We ran PBE on the (11-20) surface plane of In2PAs (#160) (4.3 Å thick layer) and found that its electron affinity χ is 3.57 eV.
We ran PBE on Cd substituting for Al (site 7 of 7) in Al13Os4 (P-1) (1 in 26) and found that its substitution energy is 1.64 eV.